When orthorhombic Sc2ZrCu3Al3 (Amm2, orthorhombic) is calculated with r²SCAN, the unscreened plasma energy of free electrons is 3.18 eV, the least unscreened plasma energy over polarisations is 2.33 eV, the lowest plasmon is 14.92 eV, the plasmonic quality −ε1/ε2 at 633 nm is 0.00, the sunlight absorbed by an opaque piece is 42 % and the daylight through a 10 nm film is 22 %.